DFT results

r2SCAN+rVV10 predicts that Fe2O3 (0001) (R-3c)/AlPO4 (0001) (P3_121) has a shortest distance across of 1.74 Å and an interface dipole of -3.86 eV.

r2SCAN with hybrid band edges predicts that the interface between amorphous Ta0.6Al0.4O2.1 and 4H-SiC (remark: a learned potential made the glass) has a hole barrier of 2.47 eV.

r2SCAN+rVV10 gives La (0001) (P6_3/mmc)/CrO2 (110) (P4_2/mnm) a work of separation of 5.19 J/m², a shortest distance across of 2.20 Å and a contact potential of -2.68 eV.

r2SCAN+rVV10 gives ZnTe (110) (F-43m)/BaCl2 (100) (Pnma) a work of separation of 0.419 J/m², a shortest distance across of 2.44 Å and an interface dipole of 0.602 eV.

r2SCAN+rVV10 with HSE06 band edges gives Fm-3m TiN(100) on R-3m KSmS2(0001), fit 2 (remark: this method failed a lab check: a barrier's change between two metals on one substrate; 4f levels left out) an electron barrier of 2.66 eV and a hole barrier of 0.426 eV.

r2SCAN with HSE06 band edges predicts that Au3W on amorphous ZrO2 (remark: a learned potential made the glass; doubtful) has a hole barrier of 3.39 eV.

r2SCAN+rVV10 predicts that Sn (110) (I4_1/amd)/LaRh (010) (Cmcm) has a work of separation of 1.97 J/m², a shortest distance across of 2.67 Å and a contact potential of 1.66 eV.

r2SCAN with HSE06 band edges gives the YSb/Si (110) interface (remark: this method failed a lab check: a barrier's change between two nitrides or other such compounds on Si or Ge) an electron barrier of 0.737 eV and a hole barrier of 0.382 eV.

r²SCAN predicts that Heusler Fe2TiGa has a net moment of 0.92 μB/atom.

r2SCAN+rVV10 gives AgCd2GaS4 (010) (Pmn2_1)/RbErS2 (0001) (R-3m) a work of separation of 0.323 J/m², a shortest distance across of 3.49 Å and an interface dipole of 2.68 eV.

r²SCAN gives tantalum vanadium carbide (Ta3VC4) (Pm-3m, no. 221) a largest atomic moment of 1.30 μB, a magnetisation of 0.00 T, a size of the spin polarisation at Fermi level of 0.00 % and a lead of parallel spins over the best other order of -172 meV per magnetic atom.

r2SCAN+rVV10 gives Ta3N5 (001) (Cmcm)/MgBr2 (0001) (P-3m1) a work of separation of 0.295 J/m², a shortest distance across of 3.16 Å and an interface dipole of 0.677 eV.

r2SCAN+rVV10 with HSE06 band edges gives R-3m RbLaS2(0001) on R-3 SbI3(0001) a valence offset (film less substrate) of 1.88 eV and a conduction offset (film less substrate) of 3.11 eV.

r2SCAN+rVV10 with HSE06 band edges gives a MoSe2 (0001) (P6_3/mmc)/MgNb2O6 (100) (Pbcn) heterostructure a valence offset (film less substrate) of 1.37 eV and a conduction offset (film less substrate) of -2.41 eV.

r2SCAN+rVV10 with HSE06 band edges predicts that a film of Ti2AlC (0001) (P6_3/mmc) on BaZnOS (010) (Cmcm) (remark: this method failed a lab check: a barrier's change between two metals on one substrate) has an electron barrier of 0.537 eV and a hole barrier of 2.84 eV.

r2SCAN+rVV10 gives Fm-3m YH2(111) on Fm-3m Ni(111) a work of separation of 2.69 J/m², a shortest distance across of 1.61 Å and a contact potential of -2.08 eV.

r2SCAN+rVV10 with HSE06 band edges predicts that a bilayer with WSSe on top of PtTeSe (remark: this method failed a lab check: barrier for holes) has a hole barrier from the lower sheet into the upper of -0.355 eV.

r2SCAN+rVV10 gives ScPdSb (110) (F-43m)/CuInS2 (110) (I-42d) a work of separation of 1.43 J/m², a shortest distance across of 2.49 Å and an interface dipole of -0.622 eV.

r2SCAN with HSE06 band edges predicts that the Mo3Ge/Si (110) interface has an electron barrier of 0.535 eV and a hole barrier of 0.584 eV.

r2SCAN+rVV10 predicts that R-3m RbHoS2(10-14) on Fm-3m PbS(110) has a work of separation of 0.503 J/m², a shortest distance across of 2.91 Å and an interface dipole of -0.568 eV.

r2SCAN+rVV10 with HSE06 band edges gives R-3m AgScO2(11-20) on P42/nmc HfO2(101) a valence offset (film less substrate) of 1.94 eV and a conduction offset (film less substrate) of -0.842 eV.

r²SCAN gives AlOF (Pnma) a smallest cell that fits Ge(001) within 2% of 80 Å² and a strain at the best simple match to Ge(001) of 15.1 %.

r2SCAN+rVV10 with HSE06 band edges gives WSe2 on SnSe2 (remark: this method failed a lab check: barrier for holes) a hole barrier from the lower sheet into the upper of -1.22 eV.

r2SCAN+rVV10 with HSE06 band edges gives a Lu2Sn2O7 (110) (Fd-3m)/Xe (110) (Fm-3m) heterostructure a valence offset (film less substrate) of 0.903 eV and a conduction offset (film less substrate) of -1.61 eV.

r2SCAN+rVV10 gives Mg (0001) (P6_3/mmc)/BP (111)A (F-43m), coincidence cell 3 a shortest distance across of 2.42 Å.

HSE06+SOC predicts that In0.5625Ga0.4375As0.25P0.75/InP, coherently strained to (001)-oriented InP has an electron barrier from the first layer into the second of -0.0274 eV, a hole barrier from the first layer into the second of 0.234 eV, a calculated first layer's gap of 1.18 eV and a calculated second layer's gap of 1.38 eV.

r2SCAN+rVV10 with HSE06 band edges predicts that a SrMg2Bi2 (0001) (P-3m1)/CuAlS2 (101) (I-42d) heterostructure has a valence offset (film less substrate) of 1.52 eV and a conduction offset (film less substrate) of -1.05 eV.

r2SCAN+rVV10 with HSE06 band edges predicts that a bilayer with PdS2 on top of MgAl2Se4 has an electron barrier from the lower sheet into the upper of -0.691 eV.

r2SCAN+rVV10 gives ZrC (100) (Fm-3m)/Ba3W2O9 (11-20) (R-3c) a shortest distance across of 2.40 Å and an interface dipole of 1.54 eV.

r2SCAN+rVV10 predicts that P42/nmc HfO2(100) on P3121 BeF2(10-10) has a shortest distance across of 1.55 Å.

r2SCAN+rVV10 gives a bilayer with LaOBr on top of BiBrTe a binding energy of 10.2 meV/Å², a spacing of 3.61 Å and an interface dipole of -0.0739 eV.

r2SCAN+rVV10 with HSE06 band edges predicts that a La2Hf2O7 (110) (Fd-3m)/CuGaSe2 (110) (I-42d) heterostructure has a valence offset (film less substrate) of -2.62 eV and a conduction offset (film less substrate) of 1.92 eV.